Calculated properties

crystal  space group  theory  result
L12-ordered Fe$_{3}$Pt  -  r²SCAN  plasma frequency 6.18 eV; rms Fermi velocity 4.54 ×10⁵ m/s; resistivity times mean free path 8.14 ×10⁻¹⁶ Ω m²; spin polarisation of current 42 %
Sr$_{2}$Ca$_{8}$Mg  C2/m, #12  r²SCAN  plasma frequency 2.40 eV; rms Fermi velocity 3.42 ×10⁵ m/s; resistivity times mean free path 32.3 ×10⁻¹⁶ Ω m²; lowest plasma frequency 2.18 eV; highest plasma frequency 2.54 eV; resistivity times mean free path along best axis 29.8 ×10⁻¹⁶ Ω m²
SrRhCu$_{2}$Ga$_{4}$  R$\bar{3}$m, #166  r²SCAN  plasma frequency 5.06 eV; rms Fermi velocity 7.44 ×10⁵ m/s; resistivity times mean free path 14.7 ×10⁻¹⁶ Ω m²; lowest plasma frequency 1.07 eV; highest plasma frequency 6.15 eV; resistivity times mean free path along best axis 10.0 ×10⁻¹⁶ Ω m²
Tb$_{4}$Sb$_{3}$  I$\bar{4}$3d, #220  r2SCAN+rVV10  plasma frequency 2.42 eV; rms Fermi velocity 2.58 ×10⁵ m/s; resistivity times mean free path 22.8 ×10⁻¹⁶ Ω m²
Rh$_{3}$Te$_{8}$  R$\bar{3}$, #148  r2SCAN+rVV10  plasma frequency 2.43 eV; rms Fermi velocity 4.22 ×10⁵ m/s; resistivity times mean free path 37.5 ×10⁻¹⁶ Ω m²; lowest plasma frequency 1.59 eV; highest plasma frequency 2.76 eV; resistivity times mean free path along best axis 29.5 ×10⁻¹⁶ Ω m²
Zr$_{3}$Ni$_{2}$RhAl$_{3}$  P$\bar{6}$2m, #189  r²SCAN  plasma frequency 3.35 eV; rms Fermi velocity 3.52 ×10⁵ m/s; resistivity times mean free path 15.9 ×10⁻¹⁶ Ω m²; lowest plasma frequency 2.10 eV; highest plasma frequency 4.98 eV; resistivity times mean free path along best axis 7.29 ×10⁻¹⁶ Ω m²
MgPdIn  I4mm, #107  r²SCAN  plasma frequency 6.30 eV; rms Fermi velocity 10.0 ×10⁵ m/s; resistivity times mean free path 12.7 ×10⁻¹⁶ Ω m²; lowest plasma frequency 5.16 eV; highest plasma frequency 6.80 eV; resistivity times mean free path along best axis 11.1 ×10⁻¹⁶ Ω m²
BaFe$_{2}$Si$_{2}$  I4/mmm, #139  r²SCAN  plasma frequency 1.52 eV; rms Fermi velocity 2.24 ×10⁵ m/s; resistivity times mean free path 50.2 ×10⁻¹⁶ Ω m²; lowest plasma frequency 0.83 eV; highest plasma frequency 1.76 eV; resistivity times mean free path along best axis 36.5 ×10⁻¹⁶ Ω m²
Mg2Fe12P7  Pm  r²SCAN  plasma frequency 1.21 eV; rms Fermi velocity 1.29 ×10⁵ m/s; resistivity times mean free path 47.2 ×10⁻¹⁶ Ω m²; lowest plasma frequency 0.94 eV; highest plasma frequency 1.47 eV; resistivity times mean free path along best axis 34.0 ×10⁻¹⁶ Ω m²
Pd2ZnSi  Cmcm  r²SCAN  plasma frequency 4.74 eV; rms Fermi velocity 7.56 ×10⁵ m/s; resistivity times mean free path 17.4 ×10⁻¹⁶ Ω m²; lowest plasma frequency 4.19 eV; highest plasma frequency 5.05 eV; resistivity times mean free path along best axis 15.3 ×10⁻¹⁶ Ω m²
Y$_{3}$CoC$_{4}$  P$\bar{1}$, #2  r²SCAN  plasma frequency 2.89 eV; rms Fermi velocity 4.40 ×10⁵ m/s; resistivity times mean free path 27.3 ×10⁻¹⁶ Ω m²; lowest plasma frequency 2.06 eV; highest plasma frequency 3.93 eV; resistivity times mean free path along best axis 16.1 ×10⁻¹⁶ Ω m²
Ta$_{4}$GeC$_{2}$P  P$\bar{6}$m2, #187  r²SCAN  plasma frequency 4.36 eV; rms Fermi velocity 6.26 ×10⁵ m/s; resistivity times mean free path 17.5 ×10⁻¹⁶ Ω m²; lowest plasma frequency 4.27 eV; highest plasma frequency 4.55 eV; resistivity times mean free path along best axis 15.9 ×10⁻¹⁶ Ω m²
Sc$_{6}$Pd$_{5}$Cu  Immm, #71  r²SCAN  plasma frequency 5.57 eV; rms Fermi velocity 5.75 ×10⁵ m/s; resistivity times mean free path 9.52 ×10⁻¹⁶ Ω m²; lowest plasma frequency 5.25 eV; highest plasma frequency 5.89 eV; resistivity times mean free path along best axis 8.68 ×10⁻¹⁶ Ω m²
Y$_{3}$Au$_{2}$Cd$_{3}$  P$\bar{6}$2m, #189  r²SCAN  plasma frequency 4.62 eV; rms Fermi velocity 5.29 ×10⁵ m/s; resistivity times mean free path 13.1 ×10⁻¹⁶ Ω m²; lowest plasma frequency 4.17 eV; highest plasma frequency 5.39 eV; resistivity times mean free path along best axis 8.30 ×10⁻¹⁶ Ω m²
PtCu$_{5}$Zn$_{6}$  Cmmm, #65  r²SCAN  plasma frequency 7.59 eV; rms Fermi velocity 10.6 ×10⁵ m/s; resistivity times mean free path 9.26 ×10⁻¹⁶ Ω m²; lowest plasma frequency 7.24 eV; highest plasma frequency 7.86 eV; resistivity times mean free path along best axis 8.52 ×10⁻¹⁶ Ω m²
Rh$_{2}$TaAl  I4/mmm, #139  r²SCAN  plasma frequency 3.54 eV; rms Fermi velocity 4.75 ×10⁵ m/s; resistivity times mean free path 21.8 ×10⁻¹⁶ Ω m²; lowest plasma frequency 2.83 eV; highest plasma frequency 4.64 eV; resistivity times mean free path along best axis 14.5 ×10⁻¹⁶ Ω m²
Pt$_{7}$InB$_{2}$  C222, #21  r²SCAN  plasma frequency 4.08 eV; rms Fermi velocity 4.79 ×10⁵ m/s; resistivity times mean free path 15.3 ×10⁻¹⁶ Ω m²; lowest plasma frequency 2.90 eV; highest plasma frequency 4.65 eV; resistivity times mean free path along best axis 12.3 ×10⁻¹⁶ Ω m²
Sr$_{3}$La$_{3}$Si$_{4}$  Amm2, #38  r²SCAN  plasma frequency 0.65 eV; rms Fermi velocity 1.68 ×10⁵ m/s; resistivity times mean free path 220 ×10⁻¹⁶ Ω m²; lowest plasma frequency 0.48 eV; highest plasma frequency 0.79 eV; resistivity times mean free path along best axis 153 ×10⁻¹⁶ Ω m²
Sr$_{3}$Pd$_{2}$Al$_{4}$  C2/m, #12  r²SCAN  plasma frequency 3.32 eV; rms Fermi velocity 4.39 ×10⁵ m/s; resistivity times mean free path 21.5 ×10⁻¹⁶ Ω m²; lowest plasma frequency 2.20 eV; highest plasma frequency 4.51 eV; resistivity times mean free path along best axis 12.3 ×10⁻¹⁶ Ω m²
Pd$_{5}$Pt$_{4}$In$_{4}$  I4/m, #87  r²SCAN  plasma frequency 4.69 eV; rms Fermi velocity 5.87 ×10⁵ m/s; resistivity times mean free path 14.8 ×10⁻¹⁶ Ω m²; lowest plasma frequency 4.13 eV; highest plasma frequency 4.95 eV; resistivity times mean free path along best axis 14.3 ×10⁻¹⁶ Ω m²
Ca2Nb3Ge4  P21/c  r²SCAN  plasma frequency 2.06 eV; rms Fermi velocity 2.32 ×10⁵ m/s; resistivity times mean free path 29.8 ×10⁻¹⁶ Ω m²; lowest plasma frequency 1.52 eV; highest plasma frequency 2.41 eV; resistivity times mean free path along best axis 22.5 ×10⁻¹⁶ Ω m²
Zr$_{2}$Ta$_{3}$Ge$_{4}$  P2$_{1}$/c, #14  r²SCAN  plasma frequency 3.36 eV; rms Fermi velocity 4.78 ×10⁵ m/s; resistivity times mean free path 22.2 ×10⁻¹⁶ Ω m²; lowest plasma frequency 3.10 eV; highest plasma frequency 3.59 eV; resistivity times mean free path along best axis 19.9 ×10⁻¹⁶ Ω m²
Zr$_{3}$Mo  P4/mmm, #123  r²SCAN  plasma frequency 5.47 eV; rms Fermi velocity 4.13 ×10⁵ m/s; resistivity times mean free path 7.15 ×10⁻¹⁶ Ω m²; lowest plasma frequency 4.41 eV; highest plasma frequency 5.93 eV; resistivity times mean free path along best axis 5.92 ×10⁻¹⁶ Ω m²
Ca2YRh  Amm2  r2SCAN+rVV10  plasma frequency 3.06 eV; rms Fermi velocity 4.46 ×10⁵ m/s; resistivity times mean free path 25.1 ×10⁻¹⁶ Ω m²; lowest plasma frequency 2.64 eV; highest plasma frequency 3.28 eV; resistivity times mean free path along best axis 22.5 ×10⁻¹⁶ Ω m²